C12H6N4O2Zn [Pc], holes; HSE06+SOC; thermoelectric power at room temperature and a carrier density of 1e+18 cm⁻³ 586 μV/K; thermoelectric power at room temperature and a carrier density of 1e+19 cm⁻³ 388 μV/K; thermoelectric power at room temperature and a carrier density of 1e+20 cm⁻³ 194 μV/K; thermoelectric power at room temperature and a carrier density of 1e+21 cm⁻³ 41 μV/K